First-principles data

At the OFR2 level, Mo2P3 (P-6m2) (+2.25% biaxial strain in the (0001) plane, other dimensions held) shows a calculated band gap of 0.00 eV. According to GGA-PBEsol, Sc2PbSnO6 (R-3) (remark: without LO-TO splitting) has a highest zone-center phonon frequency of 668 cm⁻¹. At the GGA-PBEsol level, InGaY2N4 (R3m) (remark: without LO-TO splitting) shows a highest zone-center phonon frequency of 644 cm⁻¹. At the r²SCAN level, Ag2Al2Se2TeS (P1) (at 4 GPa) shows a longest distance from S to its first shell of neighbours of 2.509 Å and a change in volume of -6.968 %. At the MACE-MPA-0 (machine-learned potential) level, RbKAuAs (Ama2) shows a lowest optical phonon at the zone centre (negative if imaginary) of 35.50 cm⁻¹. At the GGA-PBEsol level, La2Pd2Si (Immm) shows a shear modulus (Hill average) of 29.16 GPa, a Young's modulus (Hill average) of 79.62 GPa, a Drude plasma energy (mean over directions) of 2.803 eV, a resistivity times mean free path, ρλ (mean over directions) of 28.48 10⁻¹⁶ Ω m², a Poisson's ratio (Hill average) of 0.365 and a longitudinal speed of sound in a polycrystal of 4.142 km/s. At the GGA-PBEsol level, Ag2CdSnSe2S2 (Pm) shows a formation energy of -0.26 eV per atom. At the GGA-PBEsol level, CsRbAuBr (F-43m) shows a bulk modulus of 15 GPa. According to DFT-LDA, CaZnGa2Al (I-4m2) has a density of states within about 0.2 eV of the Fermi level of 0.216 states/eV per atom. According to MACE-MPA-0 (machine-learned potential), NaLa2TaS4O2 (P1) (remark: doubtful) has a formation energy of -2.17 eV per atom. According to r²SCAN, Au3Cd2 (I4/mmm) (on the lattice of Au3Ag2) has a calculated band gap of 0.00 eV. At the GGA-PBEsol level, TiMn2Ga (Fm-3m) (remark: doubtful) shows a volume of 12.6 Å³ per atom. At the r2SCAN+D4 level, CuCd2AlS4 (I-4) (remark: without LO-TO splitting) shows a highest zone-center phonon frequency of 442 cm⁻¹. At the SevenNet-l3i5 (machine-learned potential) level, NiZnGaAl (F-43m) shows a volume of 14.0 Å³ per atom. At the HSE level, SrIn2PbCl6 (R3) shows a lowest optical phonon at the zone centre (negative if imaginary) of 32.63 cm⁻¹. At the r²SCAN level, ScTaO4 (C2/c) (-2.4% biaxial strain in the (001) plane) shows a calculated smallest direct gap of 4.392 eV.